formula, system, method, remark, thermodynamic transition level ε(+2/-2) referenced to the valence band maximum of monoclinic HfO2 [eV]
interstitial O near the interface of monoclinic HfO2(001) on amorphous SiO2, "5.5 Å into the amorphous SiO2 from interface 1, bonded to 1 O at charge +2, bonded to 2 Si at charge -2", TASK, one site in one model; includes a wider rearrangement of the stack; the defect moves or rebonds away from this site; not converged with the cell's size; its depth differs with its charge; the same calculation in HSE06 missed its lab check, 1.62